CoAlB (space group Cmcm, orthorhombic) | r2SCAN meta-GGA | E_f -0.2 eV atom⁻¹
Mg6Cd4Ti8O9 (space group P-3m1) | r2SCAN meta-GGA | E_f -2.0 eV atom⁻¹
AgTaWS4 (space group Cmcm, orthorhombic) | r2SCAN+rVV10 | E_f -0.9 eV atom⁻¹
Mo5Al13 (space group C2/m, monoclinic) | r2SCAN meta-GGA | E_f -0.4 eV atom⁻¹
Sr23HgZr4O32 (space group Amm2) | PBE0 | E_f -2.9 eV atom⁻¹
CaCdGe2N4 (space group I-4, tetragonal) | r2SCAN+rVV10 | E_f -0.5 eV atom⁻¹
Mg3Rh2F12 (space group P-421m, tetragonal) | r2SCAN meta-GGA | E_f -2.9 eV atom⁻¹
SrLa8Zr7N16 (space group P1, triclinic) | r2SCAN meta-GGA | E_f -1.7 eV atom⁻¹
silver bismuth sulfide (space group Pnma, orthorhombic) | r2SCAN+rVV10 | E_f -0.3 eV atom⁻¹ [experimental value: AgBiS2 (phase not stated): formation enthalpy -118.6 kJ/mol (298 K, EMF)]
FeCo2Pd6 (space group P-31m, trigonal) | r2SCAN meta-GGA | E_f 0.0 eV atom⁻¹
Mg7Si6PoF42 (space group R-3, rhombohedral) | r2SCAN meta-GGA | E_f -3.5 eV atom⁻¹
Ru3Ge4As3 (space group Im-3m, cubic) | r2SCAN meta-GGA | E_f -0.2 eV atom⁻¹
Ir2Te3Se3 (space group Pmn21, orthorhombic), no spin | r2SCAN+rVV10 | E_f -0.3 eV atom⁻¹
Ti13P2S27 (space group R3, rhombohedral) | HSE06+D3 | E_f -1.3 eV atom⁻¹
Cu7Pd24InS14 (space group Cm) | r2SCAN meta-GGA | E_f -0.3 eV atom⁻¹
CoPO2Cl3 (space group P21/c, monoclinic) | r2SCAN+U+rVV10 | E_f -1.4 eV atom⁻¹
Na2ZnSiSe3S (space group P1, triclinic) | r2SCAN+rVV10 | E_f -1.0 eV atom⁻¹
GeTa2O6 (space group Cc, monoclinic) | r2SCAN meta-GGA | E_f -2.7 eV atom⁻¹
CaY2O2 (space group I4/mmm, tetragonal) | r2SCAN+rVV10 | E_f -2.5 eV atom⁻¹
MgIn2N2 (space group R-3m) | r2SCAN meta-GGA | E_f -0.4 eV atom⁻¹
Ce3BiO4 (space group P4/mmm, tetragonal) | revTPSS | E_f -3.0 eV atom⁻¹
nickel diphosphide (space group Pnma, orthorhombic) | r2SCAN meta-GGA | E_f -0.4 eV atom⁻¹ [experimental value: NiP2 (C2/c): formation enthalpy -40 kcal/mol (298 K)]
Mn4Rh3Te4 (space group Pmm2, orthorhombic) | r2SCAN meta-GGA | E_f -0.3 eV atom⁻¹
Mn2In2O7 (space group Fd-3m) | r2SCAN+U | E_f -1.9 eV atom⁻¹